Calculated properties

1. amorphous SiO<sub>2</sub> with 4.1 OH per 100 Å² of surface, MoCl5 adsorbed on a full inhibitor layer of tris(dimethylamino)(methyl)silane (bound by SiMe(NMe2)3 + H* → SiC5H15N2* + C2H7N; 1.4 per nm²), less one molecule per cell,, slab cell with a surface area of 1.45 nm²: r2SCAN+rVV10 (remark: not checked against measurements; one patch of a glass that a learned potential made; the slab has a lower form) molecular adsorption energy (negative if bound) -1.32 eV
2. amorphous Si3N4 with 4.3 NH2 and 4.3 NH per nm², tricarbonyl(trimethylenemethane)ruthenium adsorbed on a full inhibitor layer of HCOOH (bound by HCOOH + NH2* → CHO2* + NH3; 4.3 per nm²), 1.16 nm² cell: optB88-vdW//r2SCAN+rVV10 (remark: not checked against measurements; one patch of a glass that a learned potential made; the slab has a lower form) molecular adsorption energy (negative if bound) -0.79 eV
3. pristine Ru(0001), MoCl5 adsorbed on a full inhibitor layer of bis(dimethylamino)dimethylsilane (bound by SiMe2(NMe2)2 → SiC6H17N2* + ½ H2; 1.9 per nm²), slab cell with a surface area of 1.57 nm²: r2SCAN+rVV10 (remark: not checked against measurements; the adsorbed precursor is ionized, so this holds only at about one per cell) molecular adsorption energy (negative if bound) -2.35 eV
4. pristine W(110), dichlorobis(cyclopentadienyl)hafnium adsorbed on a full inhibitor layer of acetylacetone (enol) (bound by Hacac → C5H7O2* + ½ H2; 2.7 per nm²), less one molecule per cell,, slab cell with a surface area of 1.48 nm²: rev-vdW-DF2//r2SCAN+rVV10 (remark: not checked against measurements) molecular adsorption energy (negative if bound) -1.70 eV